Computed values

PBEsol gives a slab model of the (100) surface of Ag$_4$Al$_3$ (about 11 Å thick ({211} on the underlying cubic axes), with Li for the outermost Ag) a theoretical band gap E$_g$ of 0.00 eV.
r2SCAN predicts that the (10-10) surface of Y2Ir3Ga (P63/mmc) (9.5 Å film) has a theoretical band gap E$_g$ of 0.00 eV.
HSE06 gives AgSb (P2$_1$/m, No. 11) a theoretical band gap E$_g$ of 0.00 eV.
r2SCAN predicts that the (100) surface of K2HOBr (P21/m) (19.0 Å film) has a theoretical band gap E$_g$ of 4.02 eV.